Crystal & Functional & Remark & Exchange rate per path with a surface atom at 25 °C [s⁻¹] & Exchange rate per path with a surface atom at 100 °C [s⁻¹] & Exchange rate per path with a surface atom at 250 °C [s⁻¹] & Exchange rate per path with a surface atom at 400 °C [s⁻¹] \\
\hline
Ru/Cu(110) (single adatom, 1.5% biaxial tensile strain) & transition-state theory on r2SCAN+rVV10 & not checked against measurements; the adatom is metastable, as it's lower once it enters or rearranges the surface; the prefactor is assumed, and may be tenfold off & 95000 & 2.9e+06 & 1.5e+08 & 1.3e+09 \\